V2SiS (space group #187); PBE; energy of formation: -0.64 eV per atom